Simulation summary

Calculations on a Sb atom occupying a Se lattice site in Cd2 Se1 Te1 (No. 115) (with 12.5% antimony) with PBEsol yield a unit cell dimension a of 4.487 Å, a cell parameter along the c axis of 6.253 Å, an average distance from the impurity site to the 4 nearest atoms of 2.752 Å and a relative change in volume per atom of 0.864 %.

Calculations on a neutral Ti-on-Pb antisite (site 2 of 2) in Pb2SnTiO6 (R3m) (30-atom cell) with HSE06 yield a calculated largest spacing between adjacent energy levels near the Fermi level of 2.000 eV and a calculated highest occupied to lowest unoccupied eigenvalue gap of 1.329 eV.

Calculations on Ni3Cu3Sb2 (P-4m2) with LDA yield a density of states N(E) averaged over approximately EF ± 0.4 eV of 0.534 states/eV per atom.

With PBEsol, we obtain for a Sb atom occupying a Ge lattice site in Ge1 O4 Si1 (No. 109) (1 of 6 replaced) a unit cell dimension a of 6.172 Å, a cell parameter along the c axis of 5.657 Å, an average distance from the impurity site to the 6 nearest atoms of 2.035 Å and a relative change in volume per atom of 4.082 %.

Calculations on an ultrathin sheet of Se4 Sn1 Ti1 (No. 10) (4-layer stack) with PBE+D3(BJ) yield an E_vac − EF of 5.71 eV.

Calculations on a Pd atom occupying a Ru lattice site in B2 ZrRu (No. 221) (1 of 16 replaced) with PBEsol yield a density of states N(E) averaged over approximately EF ± 0.4 eV of 0.429 states/eV per atom.

With PBE+D3, we obtain for the (11-20) surface of Hg1 Mg1 Te3 Zn1 (No. 156) (t_film = 11.2 Å) an ionization energy of 5.18 eV.

With r2SCAN+D3(BJ), we obtain for NbWSe2Te2 (P-6m2) a unit cell dimension a of 3.450 Å and a cell parameter along the c axis of 13.75 Å.

Calculations on Ge3C (P3m1) with PET-OMAD-S (machine-learned potential) yield an enthalpy of formation of 0.50 eV/atom.

Calculations on a neutral Mn vacancy in LiMnAs (P4/nmm) (24-atom cell) with PBEsol yield a density of states N(E) averaged over approximately EF ± 0.4 eV of 0.506 states/eV per atom, a spin polarisation in the vicinity of the Fermi level of 12.67 %, a net spin magnetisation per cell of 10.58 μ_B and a largest atomic spin magnetic moment of 2.065 μ_B.

Calculations on a Ru atom occupying a Ti lattice site in β-titanium(III) chloride (No. 193) (1 of 6 replaced) with LDA (remark: doubtful: it includes the strain energy of another functional's geometry) yield a ΔE_sub of 3.94 eV.

Calculations on the neutral N vacancy (site 2 of 2) in BN (boron nitride) (No. 187) (simulation box of 36 atoms) with rev-vdW-DF2 yield an average outward displacement of the defect's nearest neighbors of -0.078 Å and a largest displacement of a host atom of 0.078 Å.

Calculations on Li1 Na1 O6 Ta2 (No. 146) with PBE yield an effective mass of electrons of 0.82 m_e.

With r2SCAN, we obtain for neutral interstitial Cu in Ge1 N2 O1 Si1 (No. 8) (30-atom supercell, elemental reference states) (remark: doubtful: it includes the strain energy of another functional's geometry) an E_f of 3.15 eV.

With PBE+D3(BJ), we obtain for an ultrathin sheet of bulk Janus 3R-MoSSe (1-layer-thick film) (remark: doubtful) a conduction band minimum below the vacuum level of 3.58 eV.

With r2SCAN+D3(BJ), we obtain for the (110) surface of rock-salt barium monoxide (No. 225) (t_film = 11.7 Å) a conduction band minimum below the vacuum level of 0.73 eV. Measurements on BaO (Fm-3m) find an electron affinity of 1.3 eV.

With LDA, we obtain for a neutral Se vacancy (site 4 of 6) in Sn2Ge2SSe3 (Pm) (32-atom cell, from the pure elements) (remark: doubtful: it includes the strain energy of another functional's geometry) an E_f of 2.27 eV.

Calculations on an ultrathin sheet of Cl4 Mg1 Zn1 (No. 12) (2-layer stack) with PBEsol+D3 yield a conduction band minimum below the vacuum level of 3.54 eV.

Calculations on the (001) surface of HfZrO₄ (HZO) (No. 113) (t_film = 6.4 Å) with PBEsol yield a surface energy of 1.56 J/m2.

With PBEsol, we obtain for neutral interstitial O in Cr₂Se₃ (dichromium triselenide) (No. 148) (simulation box of 30 atoms) a net spin magnetisation per cell of 0.041 μ_B and a largest atomic spin magnetic moment of 2.649 μ_B.

With HSEsol, we obtain for a sheet of W2S3Se (Pmc21) (2 layers) a calculated E_gap of 1.77 eV.

Calculations on Br2 Cl1 Mg6 P3 (No. 155) with PET-OMAD-S+D3(BJ) (machine-learned potential) yield a mean atomic volume of 22.7 Å³ per atom.

Calculations on the (10-10) surface of Ag1 Co1 (No. 166) (t_film = 5.5 Å) with PBE yield a surface energy of 1.06 J/m2.

Calculations on an ultrathin sheet of 3R-ZIS (2-layer stack) with PBE+D3(BJ) yield a cleavage energy of 0.67 J/m2.